NbW₄RuC₆ [P6̄m2, No. 187] was studied in DFT (PBEsol), where its electronic DOS in a window of about ±0.4 eV centered on the Fermi energy equals 0.319 states/eV per atom, its Hill-averaged shear modulus GH equals 236.9 GPa, its polycrystalline Young's modulus (Hill) equals 587.9 GPa, its second-order elastic constant C11 equals 657.1 GPa, its second-order elastic constant C12 equals 232.2 GPa and its second-order elastic constant C13 equals 182.9 GPa.
γ-CsPbI3 [Pnma] was studied in r2SCAN meta-GGA, where its lowest ω_opt(Γ) (< 0 if imaginary) equals 16.64 cm⁻¹.
Zn₅NiO₆ [C2/m, No. 12] ([100], [010] shear strain component = +1.5%) was studied in AM05, where its maximum atom-resolved spin moment equals 1.492 μB.
Al₄NPAs₂ [P4̄m2, No. 115] was studied in TASK, where its computed minimum direct band gap equals 1.731 eV.